Crystal & Space group & Functional & Result \\
\hline
CaAuZnGe2 & I-4m2 & DFT-r2SCAN & absorption cross section per unit volume of a small sphere in water from 400 to 700 nm 11 μm²/μm³; absorption cross section per unit volume of a small sphere in water from 700 to 1350 nm 8.3 μm²/μm³ \\
ZnRuTeO6 & P4_2nm & DFT-HSE06 & calculated VBM–CBM gap 2.25 eV \\